Computed values

At the PBEsol-1/2 level, Al$_2$InAs$_3$ (space group #44) shows a difference between the minimum direct gap and the fundamental gap in PBEsol-1/2 of 0.00 eV. At the DFT (r2SCAN) level, W2O3 (space group R-3c) shows a volume of 10.6 A^3/atom. According to r2SCANh, Cs9In5Si7O26 (space group P1) has a calculated minimum vertical gap between the valence and conduction bands of 1.84 eV, a theoretical density of 4.99 g/cm³ and a decomposition energy ΔE$_d$ (compound minus competing phases) of 98 meV/atom. According to DFT (r2SCAN), WZrO$_4$ (space group #44) has a calculated VBM–CBM gap of 0.00 eV. At the r2SCAN+rVV10 level, AgGeSiTe4 (space group P2/c) (no spin) shows a theoretical density of 5.41 g/cm³ and an E$_{coh}$ per atom of 3.21 eV atom⁻¹. According to r2SCAN+rVV10, Ir$_2$SnO$_7$ (space group #131) has a magnetic moment per atom of 0.00 μB/atom. At the DFT (r2SCAN) level, Nb$_2$Ba$_2$O$_5$ (space group #63) shows a formation energy from the elements of -2.87 eV atom⁻¹. According to DFT (r2SCAN), LiAlBPN4 (space group I-4) has a theoretical density of 3.29 g/cm³, a decomposition energy ΔE$_d$ (compound minus competing phases) of 136 meV/atom and an E$_{coh}$ per atom of 5.34 eV atom⁻¹. According to r2SCAN+U+rVV10, GaCo$_2$BiO$_5$ (space group #14) has a volume of 11.1 A^3/atom. According to r2SCAN0, SiO$_2$ (space group #198) has a magnetic moment per atom of 0.00 μB/atom. At the DFT (r2SCAN) level, Mn3Te4 (space group P-43m) shows a bulk modulus K of 16 GPa. At the DFT (r2SCAN) level, AuTlS$_2$ (space group #127) shows a theoretical density of 7.67 g/cm³, a decomposition energy ΔE$_d$ (compound minus competing phases) of 12 meV/atom and an E$_{coh}$ per atom of 3.10 eV atom⁻¹.